DFT results

CdAl2HfO6 (space group P-3m1), +1.5% biaxial strain in the (0001) plane by HSE06@PBE -> computed lowest direct bandgap 3.404 eV